At the HSE06+D3(BJ) level, a two-dimensional (2D) nanosheet of YInSe<sub>3</sub> in P3m1, No. 156 (1L) (remark: doubtful: it includes the strain energy of another functional's geometry) shows a formation energy from the elements of -1.27 eV per atom.
According to DFT-HSE06, the (110) La<sub>2</sub>RuPd surface in Fm-3m, No. 225 (slab thickness = 10.1 Å) has an electronic density of states near the Fermi level (within about 0.2 eV) of 0.450 states/eV per atom.
At the r²SCAN+D3(BJ)-ATM level, a neutral W vacancy in Ti<sub>3</sub>WAl<sub>2</sub> in P4/mmm, No. 123 (24-atom supercell, elemental reference states) shows an E<sub>form</sub> of 2.60 eV.
At the PBEsol+DMFT level, substitutional Fe on the Cu site in Mg<sub>5</sub>CuO<sub>6</sub> in C2/m, No. 12 (sublattice concentration 1/4) shows a largest long-lived d-shell local moment in the paramagnetic state of 3.783 Bohr magnetons and a max. instantaneous d moment of 3.808 Bohr magnetons.
At the DFT (LDA) level, substitutional N on the O site (next to 1 Cd, 3 Na and 2 Sn) in Na<sub>2</sub>CdSnO<sub>4</sub> in P2/m, No. 10 (sublattice concentration 1/16) shows a calculated energy gap between occupied and unoccupied states of 0.387 eV.
At the DSH level, substitutional Ru on the Sr site (4-fold site) in SrHfO<sub>3</sub> in Cmcm, No. 63 (sublattice concentration 1/8) shows a calculated energy gap between occupied and unoccupied states of 3.663 eV, a net spin magnetization integrated over the cell of 2 Bohr magnetons and a largest atomic spin magnetic moment of 1.483 Bohr magnetons.
According to DFT-r2SCAN, the (010) RhSnTe surface in P2<sub>1</sub>/c, No. 14 (slab thickness = 9.9 Å) has an E<sub>vac</sub> − E<sub>F</sub> of 4.77 eV.
According to WC, the (100) surface of PbTi2O5 in Pmmn (3.7 Å film) has an EA of 2.63 eV.
At the SOGGA level, substitutional Br on the At site (2-fold site) in a sheet of LaAt<sub>3</sub> (sublattice concentration 1/24) shows an ionization potential of 5.45 eV.
According to DFT-HSE06, substitutional Ta on the Zr site in rock-salt ZrN in Fm-3m, No. 225 (sublattice concentration 1/27) has an energy of substitution of 1.90 eV.
At the GW (G₀W₀@PBEsol) level, the (010) MgBe<sub>2</sub>S<sub>3</sub> surface in Cc, No. 9 (slab thickness = 5.5 Å) shows a calculated direct band gap of 5.081 eV.
At the WC level, the (110) Al<sub>2</sub>CS surface in I-42d, No. 122 (slab thickness = 10.6 Å) (remark: doubtful: it includes the strain energy of another functional's geometry) shows a surface energy σ of 1.60 J/m^2.